Simulation summary

Compound & Space group & Functional & Result \\
\hline
LiYSTe & P3m1 & MACE-MPA-0 (machine-learned potential) & volume 27 Å³/atom \\
LaZnGa & Imm2 & N12 & enthalpy of formation -0.6 eV per atom \\